{"formula": "KRh2As2", "sg": "I4/mmm", "xc": "anisotropic Eliashberg theory in r²SCAN", "anisotropic Eliashberg Tc (r2SCAN) [K]": 0.0}
{"formula": "SrPtCd", "sg": "Pnma", "xc": "anisotropic Eliashberg theory in r²SCAN", "anisotropic Eliashberg Tc (r2SCAN) [K]": 0.0}
{"formula": "Li₂MgTl", "sg": "F4̄3m, #216", "xc": "anisotropic Eliashberg theory in r²SCAN", "anisotropic Eliashberg Tc (r2SCAN) [K]": 0.1}
{"formula": "CrB-type SrSi", "xc": "anisotropic Eliashberg theory in r²SCAN", "anisotropic Eliashberg Tc (r2SCAN) [K]": 0.0}
{"formula": "C15 LuRh₂", "sg": "Fd3̄m, #227", "xc": "anisotropic Eliashberg theory in r²SCAN", "anisotropic Eliashberg Tc (r2SCAN) [K]": 0.0, "experimental value": "superconducting temperature = 1.27 K (C15)"}
{"formula": "BaIr2BP", "sg": "P4/nmm", "xc": "anisotropic Eliashberg theory in r²SCAN", "anisotropic Eliashberg Tc (r2SCAN) [K]": 3.8}
{"formula": "La₂HgH₂", "sg": "I4/mmm, #139", "xc": "anisotropic Eliashberg theory in r²SCAN", "anisotropic Eliashberg Tc (r2SCAN) [K]": 1.0}
{"formula": "MgCuGe", "sg": "P4/nmm", "xc": "anisotropic Eliashberg theory in r²SCAN", "anisotropic Eliashberg Tc (r2SCAN) [K]": 0.0}